First-principles data

r2SCAN+rVV10 with HSE06 band edges predicts that the arsenic vacancy in Sr4As2O (space group I4/mmm) (remark: further charges may be stable) has a transition level above valence band (+3/+2) of 0.05 eV, a transition level below conduction band (+3/+2) of 1.78 eV, a transition level above valence band (+2/+1) of 0.91 eV, a transition level below conduction band (+2/+1) of 0.92 eV and a transition level below conduction band (+1/0) of 0.01 eV.
r2SCAN+rVV10 predicts that the neutral tellurium vacancy in palladium ditelluride (PdTe2) (space group P-3m1) (Te-rich) has a formation energy of 1.40 eV.
r2SCAN with HSE06 band edges gives a substitutional carbon impurity at the oxygen site in zirconia (ZrO2) (space group Pca21) (site 4a at 0.13 0.43 0.36, in the growth that favours it most) (remark: further charges may be stable) a formation energy with Fermi level in mid gap of 3.94 eV.
r2SCAN gives Mg on Hf's site next to interstitial F in monoclinic HfO2 (space group P21/c) (remark: Mg_Hf–F_i can rearrange into a lower defect; F_i can rearrange into a lower defect) a binding energy (positive if they attract) (Mg_Hf(-2) + F_i(-1) → Mg_Hf–F_i(-3)) of -0.04 eV.
r2SCAN with HSE06 band edges gives a substitutional sulfur impurity at the fluorine site in zinc platinum fluoride ZnPtF6 (space group R-3) a transition level above valence band (+2/+1) of 0.17 eV, a transition level below conduction band (+2/+1) of 4.19 eV, a transition level above valence band (+1/0) of 1.55 eV, a transition level below conduction band (+1/0) of 2.81 eV, a transition level above valence band (0/-1) of 3.48 eV and a transition level below conduction band (0/-1) of 0.88 eV.
r2SCAN with HSE06 band edges gives a native aluminum interstitial in Al2Ge2O7 (space group C2/c) a unpaired electrons (charge +3) of 0.00, a unpaired electrons (charge +2) of 1 and a unpaired electrons (charge +1) of 0.00.
r2SCAN gives a (10-11) slab of barium copper silicide BaCu2Si (space group R-3m) (terminated by a half layer of Si, with Cu beneath) a work function of 3.48 eV.
r2SCAN gives a (1 1 0) slab of strontium hafnium oxide Sr3Hf2O7 (space group Ccce) (terminated by O (out of SrO2), with SrO (out of SrO2) and HfO beneath, from the bulk band edges) an ionization potential of 5.81 eV.
r2SCAN with HSE06 band edges gives a hydrogen interstitial defect in lithium niobite (LiNbO2) (space group R3m) (in the growth that favours it most) a formation energy with Fermi level in mid gap of 2.96 eV.
HSE06 predicts that the nitrogen vacancy in silicon dicarbodiimide (Si(CN2)2) (space group Pn-3m) (remark: The perfect crystal gains by a distortion that a defect or a carrier set off in another calculation, so it is probably unstable at 0 K, and these numbers are for the undistorted form; From another starting structure this defect rearranged the whole cell, so a lower form exists, its energies are upper limits, and its levels may be wrong) has an emission width at 300 K (hole capture at charge 0) of 1.10 eV.
r2SCAN+rVV10 with HSE06 band edges predicts that a hydrogen interstitial defect in intermetallic Ba2MgBi2 (space group Cmc21) has a transition level above valence band (+1/-1) of 0.26 eV and a transition level below conduction band (+1/-1) of 0.70 eV.
r2SCAN predicts that a (0 0 1) slab of Sc6CN2 (space group C2/m) (Sc-terminated, with N, Sc, Sc and C beneath) has a tensile surface stress averaged over directions of -0.4 N/m.
r2SCAN predicts that a (0 0 1) slab of manganese gallium germanide Mn2Ga2Ge (space group C2/m) (Ga-terminated, with Mn beneath) has a tensile surface stress averaged over directions of 0.9 N/m.
r2SCAN+rVV10 predicts that Sc3SBr7 (space group P3m1) has an exfoliation energy of 12.9 meV/Å², an exfoliation energy of 59 meV/atom, a layer step in vacuum level of 0.21 eV, a layer thickness between outermost nuclei of 3.04 Å and a layer strain when freed of 0.0 %.
r2SCAN predicts that the (100) surface of Cu2WO5 (space group C2/m) (ending in 2 O over Cu) has a surface energy of 0.60 J/m².
r2SCAN gives a (1 1 0) slab of manganese tetraphosphide (MnP4) (space group Cc) (terminated by a half layer of P, with P and MnP beneath) a work function of 5.06 eV.